{"compound": "rock-salt SnAs", "space_group": "Fm-3m", "method": "r²SCAN", "density of states within about 0.2 eV of the Fermi energy [states/eV per atom]": 0.304, "average band velocity magnitude at E_F [10⁵ m/s]": 15.26, "orientationally averaged unscreened plasma frequency [eV]": 8.807, "orientation-averaged ρλ product [10⁻¹⁶ Ω m²]": 9.620}
{"compound": "B2 ruthenium monoaluminide", "system": "under uniaxial strain of +0.8% in the [110] direction", "method": "PW91", "density of states within about 0.2 eV of the Fermi energy [states/eV per atom]": 0.778, "average band velocity magnitude at E_F [10⁵ m/s]": 5.633}